formula  symmetry  system  functional  remark  result
amorphous In-Ga-O with In:Ga = 3:1  -  O atom (bonded to 2 In and 1 Ga; to 3 In and 1 Ga without the defect; 2.95 Å from the defect) at an O vacancy (charge +2; the missing O was bonded to 2 In and 1 Ga; nearest metals In at 2.4 Å, In at 2.5 Å, Ga at 3.0 Å, In at 3.2 Å and Ga at 3.4 Å)  DFT (r2SCAN)  not checked against measurements; a learned potential made the glass; without the cell's charged background, about 0.2 eV higher per unit of positive charge; with the core hole its sign may differ  initial-state O 1s core-level binding energy shift relative to the O average in the defect-free film 0.31 eV; initial-state O 1s core-level binding energy shift relative to the same atom in the defect-free structure 0.09 eV
melt-quenched amorphous InGaZnO4 (quench rate 270 K/ps)  -  O atom (bonded to 3 Ga and 1 Zn at 1.89 to 2.12 Å), quenched sample no. 8, free of defects  LAK on r²SCAN geometries  such values missed their lab check; a learned potential made the glass  ¹⁷O QCC (C_Q) 3.02 MHz
elementary step CHCHCHC* → CHCHC* + CH* over (Ni,Si)-terminated NiSi(010) indexed with b < a < c  -  -  rev-vdW-DF2  the surface itself rearranges  length of the breaking C-C bond at the TS 2.30 Å; modulus of the imaginary harmonic frequency of the transition structure on a rigid slab 64 cm⁻¹; q_Bader(ads) at the TS -2.69 e; ZPE correction to Ea,fwd -0.10 eV
C  Fd-3m, No. 227  interstitial K atom (K_{i})  DFT (r2SCAN)  -  net atomic charge of K from Bader analysis, defect charge state +1 0.54 e; net atomic charge of K from Bader analysis, defect charge state 0 0.49 e